VMnCoIr (Pmmm) by DFT-r2SCAN → μ_0M 1.30 T, spin polarization ratio at the Fermi level 70 %
Nb1 Pd4 Zr5 (P4/mmm) by DFT-r2SCAN → μ_0M 0.023 T, spin polarization ratio at the Fermi level 0.0 %